First-principles data

compound & space group & functional & result \\
\hline
VFe4Ga3 & Fmmm & r2SCAN & V$_{zz}$ at the V nucleus 0.98 ×10²¹ V/m²; asymmetry parameter of the electric field gradient at V 0.40; modulus of the vanadium nuclear quadrupole coupling e²Qq/h 1.23 MHz; frequency of the uppermost V NQR line 0.259 MHz; V$_{zz}$ at the Fe nucleus -2.80 ×10²¹ V/m²; asymmetry parameter of the electric field gradient at Fe 0.60 \\
Mo$_{4}$GaSiC$_{2}$ & P$\bar{6}$m2 & r2SCAN & V$_{zz}$ at the Ga nucleus -13.2 ×10²¹ V/m²; asymmetry parameter of the electric field gradient at Ga 0.00; modulus of the gallium nuclear quadrupole coupling e²Qq/h 54.4 MHz; frequency of the uppermost Ga NQR line 27.2 MHz; V$_{zz}$ at the Si nucleus -5.32 ×10²¹ V/m²; asymmetry parameter of the electric field gradient at Si 0.00 \\
SrIr$_{2}$P$_{2}$ & P3$_{2}$21 & r2SCAN & V$_{zz}$ at the Sr nucleus -3.13 ×10²¹ V/m²; asymmetry parameter of the electric field gradient at Sr 0.95; modulus of the strontium nuclear quadrupole coupling e²Qq/h 23.1 MHz; frequency of the uppermost Sr NQR line 3.55 MHz; V$_{zz}$ at the P nucleus -2.66 ×10²¹ V/m²; asymmetry parameter of the electric field gradient at P 0.30 \\
vacancy-ordered double perovskite Cs$_{2}$TeCl$_{6}$ & - & r2SCAN+rVV10 & V$_{zz}$ at the Cs nucleus 0.00 ×10²¹ V/m²; V$_{zz}$ at the Te nucleus 0.00 ×10²¹ V/m²; V$_{zz}$ at the Cl nucleus 15.8 ×10²¹ V/m²; asymmetry parameter of the electric field gradient at Cl 0.00; modulus of the chlorine nuclear quadrupole coupling e²Qq/h 31.1 MHz; frequency of the uppermost Cl NQR line 15.6 MHz \\
Zr$_{2}$Pd$_{4}$Au$_{3}$ & C2/m & r2SCAN & V$_{zz}$ at the Zr nucleus 1.79 ×10²¹ V/m²; asymmetry parameter of the electric field gradient at Zr 0.25; modulus of the zirconium nuclear quadrupole coupling e²Qq/h 7.62 MHz; frequency of the uppermost Zr NQR line 2.26 MHz \\
Sc$_{3}$Mg$_{2}$In$_{3}$ & Immm & r2SCAN & V$_{zz}$ at the Mg nucleus -0.30 ×10²¹ V/m²; asymmetry parameter of the electric field gradient at Mg 0.41; modulus of the magnesium nuclear quadrupole coupling e²Qq/h 1.43 MHz; frequency of the uppermost Mg NQR line 0.417 MHz \\
Ag$_{5}$In$_{2}$F$_{12}$ & C2/m & r2SCAN & V$_{zz}$ at the In nucleus -8.23 ×10²¹ V/m²; asymmetry parameter of the electric field gradient at In 0.27; modulus of the indium nuclear quadrupole coupling e²Qq/h 154 MHz; frequency of the uppermost In NQR line 25.4 MHz \\
BaVOF4 & Pca21 & r2SCAN+U & V$_{zz}$ at the Ba nucleus 2.81 ×10²¹ V/m²; asymmetry parameter of the electric field gradient at Ba 0.43; modulus of the barium nuclear quadrupole coupling e²Qq/h 16.0 MHz; frequency of the uppermost Ba NQR line 8.26 MHz; V$_{zz}$ at the V nucleus 3.89 ×10²¹ V/m²; asymmetry parameter of the electric field gradient at V 0.22 \\
BaCuNpSe$_{3}$ & P2$_{1}$/m & r2SCAN+rVV10 & V$_{zz}$ at the Ba nucleus 2.54 ×10²¹ V/m²; asymmetry parameter of the electric field gradient at Ba 0.62; modulus of the barium nuclear quadrupole coupling e²Qq/h 14.5 MHz; frequency of the uppermost Ba NQR line 7.69 MHz; V$_{zz}$ at the Cu nucleus -1.38 ×10²¹ V/m²; asymmetry parameter of the electric field gradient at Cu 0.45 \\
NiCrTe$_{4}$ & C2/m & r2SCAN+rVV10 & V$_{zz}$ at the Ni nucleus 0.84 ×10²¹ V/m²; asymmetry parameter of the electric field gradient at Ni 0.84; modulus of the nickel nuclear quadrupole coupling e²Qq/h 3.30 MHz; frequency of the uppermost Ni NQR line 1.83 MHz; V$_{zz}$ at the Cr nucleus 1.25 ×10²¹ V/m²; asymmetry parameter of the electric field gradient at Cr 0.23 \\
W$_{2}$AlSi$_{3}$ & P4mm & r2SCAN & V$_{zz}$ at the Al nucleus -1.75 ×10²¹ V/m²; asymmetry parameter of the electric field gradient at Al 0.00; modulus of the aluminum nuclear quadrupole coupling e²Qq/h 6.21 MHz; frequency of the uppermost Al NQR line 1.86 MHz \\
BiIn$_{2}$Se$_{4}$ & I4/m & r2SCAN+rVV10 & V$_{zz}$ at the Bi nucleus -80.3 ×10²¹ V/m²; asymmetry parameter of the electric field gradient at Bi 0.00; modulus of the bismuth nuclear quadrupole coupling e²Qq/h 819 MHz; frequency of the uppermost Bi NQR line 137 MHz; V$_{zz}$ at the In nucleus -4.96 ×10²¹ V/m²; asymmetry parameter of the electric field gradient at In 0.01 \\
Rb$_{3}$YAs$_{2}$S$_{8}$ & P2$_{1}$ & r2SCAN+rVV10 & V$_{zz}$ at the Y nucleus -5.23 ×10²¹ V/m²; asymmetry parameter of the electric field gradient at Y 0.33 \\
Ca3Mg4In4 & Immm & r2SCAN & V$_{zz}$ at the Mg nucleus -0.62 ×10²¹ V/m²; asymmetry parameter of the electric field gradient at Mg 0.32; modulus of the magnesium nuclear quadrupole coupling e²Qq/h 2.97 MHz; frequency of the uppermost Mg NQR line 0.874 MHz \\
AuZn$_{2}$Ga & P2$_{1}$/m & r2SCAN & V$_{zz}$ at the Zn nucleus 5.19 ×10²¹ V/m²; asymmetry parameter of the electric field gradient at Zn 0.24; modulus of the zinc nuclear quadrupole coupling e²Qq/h 15.3 MHz; frequency of the uppermost Zn NQR line 4.54 MHz; V$_{zz}$ at the Ga nucleus 6.66 ×10²¹ V/m²; asymmetry parameter of the electric field gradient at Ga 0.78 \\
GeAsP & C2 & r2SCAN+rVV10 & V$_{zz}$ at the Ge nucleus 3.05 ×10²¹ V/m²; asymmetry parameter of the electric field gradient at Ge 0.00; modulus of the germanium nuclear quadrupole coupling e²Qq/h 14.5 MHz; frequency of the uppermost Ge NQR line 2.41 MHz; V$_{zz}$ at the As nucleus -13.1 ×10²¹ V/m²; asymmetry parameter of the electric field gradient at As 1 \\